First-principles data

gaseous AlMe(dmae), name: (2-dimethylaminoethoxo)(methyl)aluminium; binary-encounter-Bethe (BEB) theory on G0W0 levels//ωB97X-D3(BJ) (remark: not checked against measurements); electron energy at the peak of the ionisation cross section: 72 eV